We ran r2SCAN+rVV10 on a shorted capacitor of polar (Pca21) Hf0.5Zr0.5O2 (001) between W(110) electrodes (8 cation planes thick, ordered alloy, bcc W strained to fit the film, abrupt single-domain model, polarization counted from cubic fluorite, with Zr in place of all the outermost cations at its top interface, polarized toward the top interface) (remark: not checked against measurements) and found that its top-contact Schottky barrier for electrons minus that of the stoichiometric contact is 0.07 eV.